DFT results

formula  system  functional  remark  result
the gas-phase reaction Al(CH3CH(CH3)O)(CH3)2 + Si(O)(OSiH3)3 → Al(CH3CH(CH3)O)(CH2)(CH3) + Si(OH)(OSiH3)3  second reactant: a molecular model of a non-bridging oxygen, which is an Si-O radical; surface modeled: silica  CCSD(T)//ωB97X-D3(BJ)  not checked against measurements; the pair has a much lower bound form, so the molecule may stay on the site instead  H(products) − H(reactants) at 298 K -103.7 kJ mol⁻¹
the gas-phase reaction CHCCHCHCHO → CHCCHCHCO + H  -  r2SCAN+rVV10//PBE0-D3(BJ)  -  298 K enthalpy of reaction 317.7 kJ mol⁻¹